Calculated properties

According to optB88-vdW, a sheet of Hf2Sn3Se10 in C2/m (1 layer) has a density of states within about 0.2 eV of the Fermi level of 0.234 states/eV per atom.

According to PBEsol+D3(BJ), a (100)-oriented SrAu2SnS4 surface in I222, orthorhombic (film thickness 16.2 Å) has an electron affinity of 4.23 eV.

According to LDA, a Nb-for-Ba substitution in cubic BaMoO3 (site fraction 1/8) (remark: doubtful: the cell's symmetry or starting geometry may have kept it from a lower structure) has a density of states within about 0.4 eV of the Fermi level of 0.507 states/eV per atom.

At the HSE06 level, a neutral Ga vacancy (site 4 of 4) in In2Ga4PAs5 in P3m1, trigonal (36-atom cell, μi = μi(pure element)) (remark: doubtful: it includes the strain energy of another functional's geometry) shows a formation energy of 3.02 eV.

According to r²SCAN+D4+SOC, P substituting for Te (site 1 of 5) in MgCd5SeTe5 in Pm (1 in 10) (remark: doubtful: it includes the strain energy of another functional's geometry) has a substitution energy of 1.60 eV.

According to r²SCAN+D3(BJ), BaBi2O4 in C2/m has a volume of 19.1 Å³ per atom.

At the HISS level, a (11-20)-oriented Zr3NbC2N2 surface in P-6m2, hexagonal (film thickness 6.3 Å) (remark: doubtful: it includes the strain energy of another functional's geometry) shows a surface energy of 3.10 J/m².

At the HSE12s level, a neutral Ag vacancy (site 1 of 3) in LaAg6Al6 in C2/m, monoclinic (26-site supercell) shows a density of states within about 0.4 eV of the Fermi level of 0.269 states/eV per atom.

At the PBEsol level, Ti3SiC in Pnma shows a formation energy of -0.89 eV per atom.

According to r²SCAN, a neutral Mn vacancy in Ta2Mn3Ge in R-3m (24-atom cell) has a mean outward shift of the defect site's first shell of neighbours of -0.078 Å and a largest shift of a host atom of 0.101 Å.

According to BLYP, SrYZn2Ga2 in C2/m, monoclinic has a density of states within about 0.4 eV of the Fermi level of 0.394 states/eV per atom.

According to N12, a (001)-oriented Hf2TaNbGe2 surface in Immm, orthorhombic (film thickness 22.0 Å) has a calculated band gap of 0.00 eV.